First-principles data

HSE06-D3//r²SCAN+rVV10 gives SiMe3(NMe2) adsorbed on bare monoclinic ZrO2(-111) (associative (non-dissociative) adsorption at 0.75 nm⁻²) (remark: not checked against measurements) an electronic adsorption energy ΔE_ads, exothermic negative of -1.48 eV.

RPBE-D3//r²SCAN+rVV10 predicts that SiF4 adsorbate on monoclinic HfO2(001) bearing 7.6 bridging F per nm² from fluorination (associative (non-dissociative) adsorption at 0.95 nm⁻²) (remark: not checked against measurements; one of several forms of this termination; the surface is metastable, as it has a lower form; at best metastable, as a reacted form is lower in r2SCAN+rVV10) has an electronic adsorption energy ΔE_ads, exothermic negative of -0.44 eV.

rev-vdW-DF2 predicts that MeSH adsorbed on bare Mo(110) (coverage 0.89 per nm², intact) (remark: the same calculation in r2SCAN+rVV10 missed its lab check; at best metastable, as a reacted form is lower in r2SCAN+rVV10) has an electronic adsorption energy ΔE_ads, exothermic negative of -1.63 eV.

HSE06-D3//r²SCAN+rVV10 predicts that OH adsorbed on Si(110), with one H on each top Si atom (coverage 0.80 per nm², intact) (remark: not checked against measurements; a bond of the surface opens) has an electronic adsorption energy ΔE_ads, exothermic negative of -2.12 eV.

optB88-vdW//rev-vdW-DF2 predicts that Rh(CH2CHCH2)3 on the (111) surface of rhodium precovered with 5.7 CO species per nm² (in-plane cell area 1.57 nm²) (remark: the same calculation in rev-vdW-DF2 missed its lab check on clean surfaces) has an adsorbate binding energy (negative = attractive) of -2.40 eV.

ωB97M-V//r²SCAN+rVV10 gives CH3 adsorbed on hydroxylated α-Al2O3(0001) with 15.3 × 10¹⁴ bridging OH per cm² (associative (non-dissociative) adsorption at 0.73 nm⁻²) (remark: not checked against measurements) an electronic adsorption energy ΔE_ads, exothermic negative of -0.22 eV.

RPBE//rev-vdW-DF2 predicts that SiI3OCH(CH2N(CH3)2)(CH3) adsorbed on a silicon-terminated NiSi2(111) slab (remark: the same calculation in rev-vdW-DF2 missed its lab check) has an adsorbate binding energy (negative = attractive) of 0.46 eV and a formation energy (against CH4(g), NH3(g), H2O(g), SiH4(g), HI(g) and H2(g)) of 3.89 eV.

r²SCAN+rVV10 predicts that HfCp(NMe2)3 adsorbed on amorphous Si3N4 with 4.3 NH2 and 4.3 NH per nm² (coverage 0.86 per nm², intact) (remark: not checked against measurements; one small patch, and a learned potential made the glass; the surface is metastable, as it has a lower form) has an electronic adsorption energy ΔE_ads, exothermic negative of -1.02 eV.

r²SCAN+rVV10//rev-vdW-DF2 predicts that an HEtCp molecule adsorbed on the (10-15) surface of ruthenium (EtCpH: 1-ethylcyclopentadiene) (remark: the same calculation in rev-vdW-DF2 missed its lab check) has an adsorbate binding energy (negative = attractive) of -3.46 eV and a formation energy ΔEf with respect to gaseous CH4 and H2 of 4.57 eV.

r²SCAN+rVV10//rev-vdW-DF2 predicts that SiCl4 adsorbed on Si-terminated tetragonal MoSi2(112) precovered with 3.2 CH per nm² (in-plane cell area 1.24 nm²) (remark: the same calculation in rev-vdW-DF2 missed its lab check on clean surfaces) has an adsorbate binding energy (negative = attractive) of -0.50 eV and a change in adsorption energy relative to the clean surface (positive = weaker binding) of -0.07 eV.

ωB97M-V//r²SCAN+rVV10 gives SiH4 on fluorinated rutile SnO2(110) (4.7 terminal F and 4.7 bridging F per nm²) (associative (non-dissociative) adsorption at 0.78 nm⁻²) (remark: not checked against measurements; depends on the slab's thickness; at best metastable, as a reacted form is lower in r2SCAN+rVV10) an electronic adsorption energy ΔE_ads, exothermic negative of -0.23 eV.

rev-vdW-DF2 gives atomic F adsorbed on bare tetragonal W2N(001), of the β-Mo2N type (adsorbate density 0.68 nm^-2) (remark: the same calculation in r2SCAN+rVV10 missed its lab check; the clean slab may have lower forms; the surface is metastable, as it has a lower form; a bond of the surface opens) an electronic adsorption energy ΔE_ads, exothermic negative of -5.50 eV and an adsorption energy E_ads, with ½ E(F2) as the adsorbate reference of -4.32 eV.